Ge(100)-(2×1), with one H on each dimer atom, band of the Ge-H stretch of GeH bonded to three Ge (4 modes per cell) at the reacting site after the step Ge-H* + Hf(NEtMe)4 → Ge-Hf(NEtMe)3* + HNEtMe, 1.3 nm² cell by PBEsol (remark: the product may have lower forms) → harmonic wavenumber (intensity-weighted mean) 1970 cm-1
Mo (110), bare, reaction Ru(EtCp)2 → C14H17Ru* + H* (by C-H scission; Ru(EtCp)2 = bis(ethylcyclopentadienyl)ruthenium) at a full inhibitor layer of (dimethylamino)trimethylsilane (bound by SiMe3(NMe2) → SiC5H14N* + ½ H2; 2.0 per nm²), less one molecule per cell,, 1.54 nm² supercell, gas pressure 10 Pa by transition-state theory on optB88-vdW//r2SCAN+rVV10 (remark: not checked against measurements; an unconfirmed saddle; with estimated vibrations) → Arrhenius activation energy of the reaction from the adsorbed state (250 °C) 0.32 eV, log10 of the rate constant of the reaction from the adsorbed state in s⁻¹ (250 °C) 10.0, log10 of the reverse rate constant in s⁻¹ (250 °C) 10.8, log10 of the reaction probability per collision (250 °C) 0.0
the reaction CH3NH* → CH2NH* + H* on N/Ti-terminated TiN(100) by harmonic transition-state theory on r2SCAN+rVV10//rev-vdW-DF2 (remark: the same calculation in rev-vdW-DF2 missed its lab check on barriers) → log10 of the forward rate constant in s⁻¹ (200 °C) 1.6, log10 of the forward rate constant in s⁻¹ (300 °C) 3.4, log10 of the forward rate constant in s⁻¹ (400 °C) 4.6, log10 of the backward rate constant in s⁻¹ (300 °C, per site at unit coverages) 12.5
the gas-phase ion-pair formation e⁻ + SiF2(OSiMe3) → SiF2⁻ + OSiMe3⁺ (rearranged) + e⁻ by B2GP-PLYP-D3(BJ)//ωB97X-D3(BJ) (remark: not checked against measurements) → thermochemical threshold energy at 0 K 9.46 eV
CaTiO3 in the perovskite structure with 1 La and 1 Ga substituting for Ca and Ti, respectively, per 8 f.u., single quasirandom supercell, lattice fixed at its zero-stress parameters, P1 symmetry, a ≤ b ≤ c in pseudocubic notation, single-domain state at 0 K by LDA (remark: the same calculation in r2SCAN+rVV10 missed its lab check; the cell is polar, so this may be a frozen ferroelectric's response; r2SCAN+rVV10 overestimates undoped CaTiO3's permittivity) → mean static permittivity 133, static permittivity along a 91.8, static permittivity along b 185, static permittivity along c 124
amorphous phase of In-Ga-Zn-O with 1:1:4 cation stoichiometry, O atom (bonded to 1 In and 3 Zn; 3.84 Å from the defect) at an O vacancy holding one H (charge +1; as H on metal; the missing O was bonded to 1 In and 3 Zn; nearest metals Zn at 1.9 Å, Zn at 1.9 Å, Zn at 1.9 Å, In at 2.4 Å and Zn at 3.4 Å) by r2SCAN (remark: such values missed their lab check; a learned potential made the glass) → quadrupole coupling C_Q of ¹⁷O -2.24 MHz, field-gradient asymmetry η 0.66
reaction Ru(dmbd)(CO)3* + O* → Ru(CH3C(CH2)C(CH2)CH2)(CO)3* + OH* on Ru(10-15), dmbd: 2,3-dimethylbutadiene by harmonic transition-state theory on optB88-vdW//rev-vdW-DF2 (remark: the same calculation in rev-vdW-DF2 missed its lab check on barriers; the barrier may be too low, as DFT didn't follow the whole path; a much lower path may exist) → log10 of the forward rate constant in s⁻¹ (200 °C, per site at unit coverages) -9.5, log10 of the forward rate constant in s⁻¹ (300 °C, per site at unit coverages) -5.6, log10 of the forward rate constant in s⁻¹ (400 °C, per site at unit coverages) -2.8, log10 of the backward rate constant in s⁻¹ (300 °C, per site at unit coverages) -12.0
F on O's site in amorphous In-Zn oxide (In:Zn = 2:1), charge -1, as a fluoride ion, with two electrons trapped near it, with F bonded to In at 2.16 Å, In at 2.21 Å, In at 2.44 Å by r2SCAN (remark: a learned potential made the glass; in a larger cell the conduction band may take its electrons) → highest harmonic wavenumber of the defect's atoms, with the host held 327 cm-1, Bader charge of that F -0.81 e